Computed values

Within PET-OMat-S (machine-learned potential), Ge₃Si₅ (Pmm2) is found to have a V/N of 21.5 A^3/atom.